Calculated properties

crystal	space group	functional	mean Bader basin volume (Y) [Å³]	mean Bader basin volume (Ag) [Å³]	mean Bader basin volume (In) [Å³]
YAgIn	Pnma, no. 62	r²SCAN	17.4	26.1	27.1